Calculated properties

formula & case & theory & remark & result \\
\hline
an extra Rb atom in amorphous SiO2 & charge +1, mean over cells & r2SCAN meta-GGA & a learned potential made the glass & atoms-in-molecules charge of Rb in the pre-migration state 0.92 e; total magnetic moment in the initial state of migration 0 μ_B; distance from Rb to its nearest atom at the start of migration 2.94 Å; strain energy of the amorphous host at the initial state of the hop 0.23 eV \\
interstitial Rb impurity in carbon-doped silicon oxide (SiCOH) with 2 CH3 per 3 Si & charge +1, mean over cells' lowest sites & r2SCAN meta-GGA & the glass is a bond-switching model & Bader charge on the Rb atom 0.92 e; total magnetic moment 0 μ_B \\
an extra Rb atom in amorphous Al2O3 & charge +1, mean over cells & r2SCAN meta-GGA & a learned potential made the glass & Bader atomic charge of Rb at the TS of the hop 0.78 e; total magnetic moment at the transition state of migration 0 μ_B; distance from Rb to its nearest atom at the transition state of migration 2.40 Å; transition-state strain energy of the glass matrix for migration 4.17 eV \\
one excess Rb atom in organosilicate low-k dielectric (SiCOH) with 1/4 of bridges as CH$_2$ & charge +1, mean over cells' lowest sites & r2SCAN meta-GGA & the glass is a bond-switching model & Bader charge on the Rb atom 0.93 e; total magnetic moment 0 μ_B \\
extra Rb atom in fluorosilicate glass (SiOF) with 7% F & charge +1, mean over cells & r2SCAN meta-GGA & the glass is a bond-switching model & atoms-in-molecules charge of Rb in the pre-migration state 0.94 e; total magnetic moment in the initial state of migration 0 μ_B; distance from Rb to its nearest atom at the start of migration 2.90 Å; strain energy of the amorphous host at the initial state of the hop 0.21 eV \\
Rb-atom interstitial in amorphous SiCN:H film material with hydrogen concentration of 39 at.% & charge +1, mean over cells & r2SCAN meta-GGA & the glass is a bond-switching model & Bader atomic charge of Rb at the TS of the hop 0.89 e; total magnetic moment at the transition state of migration 0 μ_B; distance from Rb to its nearest atom at the transition state of migration 2.49 Å; transition-state strain energy of the glass matrix for migration 0.40 eV \\